DFT results

PBE+D3 gives Ga2BAs3 [P3m1] (+2.4% biaxial strain in the (10-10) plane) an elastic strain energy of 12.13 meV/atom and an average in-plane stress (tensile positive) of 3.824 GPa. DFT-PBEsol gives orthorhombic MnFe2Pd4Pt5 [Pmm2] a V/N of 14.2 A^3/atom.